When a H interstitial defect in monoclinic V2O3(SeO3)2 (P21/c) is calculated with r²SCAN+rVV10 with HSE06 band edges (remark: further charges may be stable), the no. of unpaired e⁻ (charge +1) is 0.00 and the no. of unpaired e⁻ (charge 0) is 1.